Simulation summary

We ran PBEsol on AlInYN₃ (space group I4mm, #107) and found that its atomic volume is 12 Å³/atom.

When tin dioxide (SnO₂) (space group P3₁21, #152) is calculated with PBEsol0, the calculated bandgap is 4.0 eV. In experiments on SnO2 (P42/mnm), the band gap is 3.6 eV (n-type).

We ran PBEsol on MoZrC (space group P31m, #157) and found that its density ρ is 7.853 g cm⁻³, its mean NN distance is 2.164 Å, its unit-cell parameter a is 5.406 Å and its length of lattice vector c is 4.994 Å.

We ran PBEsol on AgTlSe (space group P4/mmm, #123) (at 15 GPa) and found that its calculated bandgap is 0.0 eV.